First-principles data

[GGA-PBEsol] In3NAsSb (Cm): density of states within about 0.4 eV of the Fermi level = 0.152 states/eV per atom
[GGA-PBEsol] PbSO (P2_13) (remark: doubtful: the average over energy may be far from the value at the Fermi level itself, and can even change the other way): density of states within about 0.4 eV of the Fermi level = 0.586 states/eV per atom
[HSE] AlPtW (I-4m2), cadmium on the aluminum site (CdAl) (next to 6 Pt and 6 W), 1 of 8 replaced: density of states within about 0.4 eV of the Fermi level = 0.363 states/eV per atom
[r²SCAN+SOC] AlIrO4 (I4_1md), neutral nitrogen interstitial defect (N_i), cell size N_atoms = 48: density of states within about 0.4 eV of the Fermi level = 0.301 states/eV per atom
[r²SCAN+SOC] Pt9TaY2 (P4/mmm), neutral tantalum-on-platinum antisite defect (TaPt) (site 4 of 4), cell size N_atoms = 24: density of states within about 0.4 eV of the Fermi level = 0.437 states/eV per atom
[HSE] CdMg2Ir4Si (Fmm2): density of states within about 0.4 eV of the Fermi level = 0.246 states/eV per atom, energy of mixing from Ir4Cd3Si and Ir4Mg3Si in the I4/mmm structure = -30.75 meV/atom
[HISS] Sn8La2Mg (P4/mmm), neutral missing tin atom (VSn) (site 2 of 3), cell size N_atoms = 33: density of states within about 0.4 eV of the Fermi level = 0.440 states/eV per atom
[HSE] Sc4GaC2Bi (P-6m2): density of states within about 0.4 eV of the Fermi level = 0.246 states/eV per atom
[GGA-PBEsol] AgMgBa (I4/mmm), neutral magnesium interstitial (Mg_i), cell size N_atoms = 30: density of states within about 0.4 eV of the Fermi level = 0.771 states/eV per atom
[HISS] Sn4CuPd (Fmmm): density of states within about 0.4 eV of the Fermi level = 0.330 states/eV per atom
[rVV10] MnTe2 (Cmcm), chromium on the manganese site (CrMn), 1 of 8 replaced: density of states within about 0.4 eV of the Fermi level = 0.374 states/eV per atom, spin polarisation near the Fermi level = -7.94 %, net spin moment of the cell = 0.687 μB, largest spin moment on one atom = 3.121 μB
[GGA-PBEsol] cubic antiperovskite ZnNi3N, boron on the nitrogen site (BN), 1 of 8 replaced: density of states within about 0.4 eV of the Fermi level = 0.713 states/eV per atom
[GGA-PBEsol] Ca2CoNiN2 (P42/mnm), P substituting for N, 1 in 8: density of states within about 0.4 eV of the Fermi level = 0.516 states/eV per atom, spin polarisation near the Fermi level = -3.77 %, net spin moment of the cell = 2.482 μB, largest spin moment on one atom = 0.881 μB
[DFT-LDA] CuAu2Ta (P4/mmm): density of states within about 0.4 eV of the Fermi level = 0.546 states/eV per atom
[r²SCAN+SOC] Cu2MgSr (P6_3/mmc): density of states within about 0.4 eV of the Fermi level = 0.443 states/eV per atom
[MS-PBEl] Al8Cr4Lu (I4/mmm), neutral missing chromium atom (VCr), cell size N_atoms = 26 (remark: doubtful: the cells may be in different spin or electronic states, so their differences needn't come from the stated change): density of states within about 0.4 eV of the Fermi level = 0.554 states/eV per atom, spin polarisation near the Fermi level = -5.90 %, net spin moment of the cell = 2.627 μB, largest spin moment on one atom = 2.485 μB
[GGA-PBEsol] GaNiIr2 (Fm-3m), platinum on the iridium site (PtIr), 1 of 16 replaced: density of states within about 0.4 eV of the Fermi level = 1.016 states/eV per atom, spin polarisation near the Fermi level = -20.26 %, net spin moment of the cell = 10.68 μB, largest spin moment on one atom = 0.722 μB
[r²SCAN] AlAu14Mg (P4/mmm), indium on the gold site (InAu) (site 4 of 5), 1 of 28 replaced (remark: doubtful: the k-mesh, or the interpolation on it, may be too coarse): density of states within about 0.4 eV of the Fermi level = 0.295 states/eV per atom
[HSE] Au7Cu2 (P-62m), neutral Cu vacancy, 27-atom cell (remark: doubtful): density of states within about 0.4 eV of the Fermi level = 0.263 states/eV per atom
[PBEsol+D3] PbSn3Si2 (I-4m2): density of states within about 0.4 eV of the Fermi level = 0.139 states/eV per atom
[r²SCAN+SOC] WMo3P6As2 (Cm), Si substituting for P (site 2 of 6), 1 in 18: density of states within about 0.4 eV of the Fermi level = 0.206 states/eV per atom
[DFT-LDA] AlHf2Ge4 (P-4m2): density of states within about 0.4 eV of the Fermi level = 0.273 states/eV per atom
[GGA-PBEsol] Cu4Au2Pt3 (C2/m), neutral platinum-on-copper antisite defect (PtCu) (next to 3 Au, 3 Cu and 6 Pt), cell size N_atoms = 36: density of states within about 0.4 eV of the Fermi level = 0.522 states/eV per atom
[HSE] TaCo2LaBa2O8 (P4/mmm), neutral missing oxygen atom (VO) (next to 2 Co), cell size N_atoms = 28: density of states within about 0.4 eV of the Fermi level = 0.042 states/eV per atom, spin polarisation near the Fermi level = -52.97 %, net spin moment of the cell = 10.07 μB, largest spin moment on one atom = 2.573 μB